First-principles data

Calculations on Al<sub>4</sub>ZnRh<sub>5</sub> [P4/mmm] with r2SCAN meta-GGA yield a ρ × λ (worst axis) of 25.9 ×10⁻¹⁶ Ω m².
With r2SCAN meta-GGA, we obtain for Ba3Mg2Ag4Zn2 [P-3m1] a ρ × λ (worst axis) of 31.9 ×10⁻¹⁶ Ω m².
With r2SCAN meta-GGA, we obtain for Sn<sub>3</sub>InSr<sub>4</sub> [Pmm2] a ρ × λ (worst axis) of 466 ×10⁻¹⁶ Ω m².
With r2SCAN meta-GGA, we obtain for TaNb5Sb2 [P-4m2] a ρ × λ (worst axis) of 33.6 ×10⁻¹⁶ Ω m².
With r2SCAN meta-GGA, we obtain for Ga<sub>2</sub>NiMn [P4/mmm] a ρ × λ (worst axis) of 10.8 ×10⁻¹⁶ Ω m² and a charge-current spin polarization P<sub>j</sub> of 34 %.
With r2SCAN meta-GGA, we obtain for Cu<sub>3</sub>RhCa<sub>2</sub> [R-3m] a ρ × λ (worst axis) of 18.4 ×10⁻¹⁶ Ω m².
Calculations on NbLi<sub>2</sub>O<sub>3</sub> [Immm] with r2SCAN meta-GGA yield a ρ × λ (worst axis) of 160 ×10⁻¹⁶ Ω m².
With r2SCAN meta-GGA, we obtain for ZnCu<sub>8</sub>La<sub>3</sub> [P3m1] a ρ × λ (worst axis) of 31.7 ×10⁻¹⁶ Ω m².
Calculations on Rh<sub>2</sub>Cr [P6<sub>3</sub>/mmc] with r2SCAN meta-GGA yield a ρ × λ (worst axis) of 30.5 ×10⁻¹⁶ Ω m².
With r2SCAN meta-GGA, we obtain for Au<sub>2</sub>PdMg<sub>5</sub> [Pbam] a ρ × λ (worst axis) of 12.2 ×10⁻¹⁶ Ω m².
Calculations on Ga<sub>3</sub>PtY<sub>3</sub>Ge<sub>2</sub> [P-62m] with r2SCAN meta-GGA yield a ρ × λ (worst axis) of 23.2 ×10⁻¹⁶ Ω m².
Calculations on Mg3Zn4Ga2 [C2/m] with r2SCAN meta-GGA yield a ρ × λ (worst axis) of 15.6 ×10⁻¹⁶ Ω m².
With r²SCAN+rVV10, we obtain for Sn<sub>2</sub>AgSbTe<sub>4</sub> [P2/m] a ρ × λ (worst axis) of 78.5 ×10⁻¹⁶ Ω m².
With r2SCAN meta-GGA, we obtain for Y2Sc [I4/mmm] a ρ × λ (worst axis) of 54.6 ×10⁻¹⁶ Ω m² and a charge-current spin polarization P<sub>j</sub> of 39 %.
With r2SCAN meta-GGA, we obtain for Cu<sub>2</sub>BaSi<sub>3</sub> [Cmcm] a ρ × λ (worst axis) of 28.0 ×10⁻¹⁶ Ω m².
Calculations on PaNiCsTe<sub>3</sub> [P2<sub>1</sub>/m] with r²SCAN+rVV10 yield a ρ × λ (worst axis) of 892 ×10⁻¹⁶ Ω m² and a charge-current spin polarization P<sub>j</sub> of -54 %.
Calculations on In<sub>3</sub>AuPd<sub>4</sub>Ba<sub>2</sub> [P-4m2] with r2SCAN meta-GGA yield a ρ × λ (worst axis) of 31.1 ×10⁻¹⁶ Ω m².
With r²SCAN+rVV10, we obtain for BiSnBa<sub>2</sub>Sb [Pmmn] a ρ × λ (worst axis) of 79.7 ×10⁻¹⁶ Ω m².
Calculations on YRu2As2 [I4/mmm] with r2SCAN meta-GGA yield a ρ × λ (worst axis) of 24.1 ×10⁻¹⁶ Ω m².
With r2SCAN meta-GGA, we obtain for Zr5Co [Cm] a ρ × λ (worst axis) of 28.1 ×10⁻¹⁶ Ω m².
With r2SCAN meta-GGA, we obtain for Al<sub>2</sub>YSi<sub>2</sub> [P-3m1] a ρ × λ (worst axis) of 105 ×10⁻¹⁶ Ω m².
Calculations on GaPt<sub>9</sub>Mn<sub>2</sub> [P4/mmm] with r2SCAN meta-GGA yield a ρ × λ (worst axis) of 12.0 ×10⁻¹⁶ Ω m² and a charge-current spin polarization P<sub>j</sub> of 9 %.
Calculations on ordered Y<sub>2</sub>Ge<sub>0.25</sub>Si<sub>0.75</sub>Te [R-3m] with r²SCAN+rVV10 yield a ρ × λ (worst axis) of 104 ×10⁻¹⁶ Ω m².
With r2SCAN meta-GGA, we obtain for AgRh<sub>2</sub>Hf [P4/mmm] a ρ × λ (worst axis) of 17.1 ×10⁻¹⁶ Ω m².
With r2SCAN meta-GGA, we obtain for Ni<sub>4</sub>MgP<sub>2</sub> [P4<sub>2</sub>/mnm] a ρ × λ (worst axis) of 17.3 ×10⁻¹⁶ Ω m².
With r2SCAN meta-GGA, we obtain for Zr2CoN [Cmcm] a ρ × λ (worst axis) of 62.3 ×10⁻¹⁶ Ω m².
Calculations on ZnCu<sub>2</sub>Ni [C2/m] with r2SCAN meta-GGA yield a ρ × λ (worst axis) of 10.5 ×10⁻¹⁶ Ω m².
Calculations on Co<sub>2</sub>Zr<sub>13</sub> [P-1] with r2SCAN meta-GGA yield a ρ × λ (worst axis) of 28.7 ×10⁻¹⁶ Ω m².
Calculations on Ni<sub>5</sub>CeSi<sub>2</sub> [Immm] with r2SCAN meta-GGA yield a ρ × λ (worst axis) of 21.6 ×10⁻¹⁶ Ω m².
Calculations on PdRu<sub>6</sub>Ta<sub>5</sub> [Immm] with r2SCAN meta-GGA yield a ρ × λ (worst axis) of 36.1 ×10⁻¹⁶ Ω m².
With r2SCAN meta-GGA, we obtain for CaNi2Sn2 [I4/mmm] a ρ × λ (worst axis) of 12.7 ×10⁻¹⁶ Ω m².
With r2SCAN meta-GGA, we obtain for TiMoB2 [Pmc21] a ρ × λ (worst axis) of 34.3 ×10⁻¹⁶ Ω m².